First-principles data

DFT (r2SCAN) predicts that Cl trapped at a vacancy of Al in Ta2AlC (space group P63/mmc) (Cl next to 3 Ta) (remark: not checked against measurements) has an interstitial Cl–vacancy binding energy without zero-point correction (positive = attractive) of 2.34 eV and a vacancy trapping energy of interstitial chlorine with zero-point correction (positive when trapping is favorable) of 2.34 eV.